r2SCAN on r2SCAN+rVV10 geometries predicts that a freestanding Hf₀.₅Zr₀.₅O₂ membrane with (001) faces and 6 cation layers, derived from the polar oIII polymorph (Pca2_1) (polar axis c, Hf and Zr in alternate planes, 1×2 cell, with 2 × (OH⁻ added on the positive face and H⁺ added on the negative face), doped with 2 La for Hf and 1 O vacancy per 53 Å² cell, dopants in the outermost cation layer at the polarization's negative face) (remark: the same calculation in r2SCAN+rVV10 missed its lab check; includes a rearrangement of a face with the dopants in the middle) has an energy of segregation from the slab's innermost layers (negative when energetically favourable) of -0.889 eV per La.